First-principles data

## Cs2LiPO4 (Cmc21)
DFT (r2SCAN) results
calculated density: 4.31 g/cc
formation energy with respect to competing phases: -20 meV atom⁻¹
cohesive energy of the solid: 4.66 eV per atom

## pyrite-type NiP$_2$, temperature: 1600
PET-MAD, by classical dynamics at 300 K results
α$_L$(300 K) from MD with a universal MLIP: 7.1 ppm/K

## ordered Hf$_{0.25}$Zr$_{0.75}$O$_2$ (P$\bar{1}$, No. 2)
DFT (r2SCAN) results
K$_0$: 193 GPa

## YTi3O6 (C2/m), no spin
DFT (r2SCAN) results
E$_{form}$: -3.28 eV per atom

## Co2HgAs2 (I4/mmm)
DFT (r2SCAN) results
E$_{form}$: 0.00 eV per atom

## Hf20Nb6N27 (Fm-3m)
DFT (r2SCAN) results
E$_{form}$: -1.77 eV per atom

## AlCo$_3$Fe$_2$ (P$\bar{3}$m1, No. 164)
DFT (r2SCAN) results
maximum local magnetic moment: 3.00 Bohr magnetons
saturation magnetization: 1.70 T
magnitude of the spin polarization at the Fermi level: 100 %
E(lowest non-FM order) − E(FM): 141.1 meV per magnetic atom

## AlGeO$_6$Ta (P4$_2$nm, No. 102)
DFT (r2SCAN) results
K$_0$: 245 GPa